Calculated properties

antipolar orthorhombic (Pbca) ZrO2 with Tm on 6.25% of the cation sites and compensating vacancies on 1.56% of the O sites, stress-free, one quasi-random Zr30Tm2O63 cell by r2SCAN+rVV10 → effective coordination number of Tm 6.4, mean bond length of Tm 2.239 Å, effective coordination number of Zr 6.7, mean bond length of Zr 2.147 Å, effective coordination number of O 3.4, mean bond length of O 2.149 Å
t-phase HfO2 (P42/nmc) with 6.25% Tm (cation-site basis) and 1.56% compensating O vacancies (O-site basis), unstressed, disorder represented by a single Hf30Tm2O63 quasirandom cell by r2SCAN+rVV10 → effective coordination number of Tm 7.7, mean bond length of Tm 2.297 Å, effective coordination number of Hf 6.7, mean bond length of Hf 2.142 Å, effective coordination number of O 3.4, mean bond length of O 2.150 Å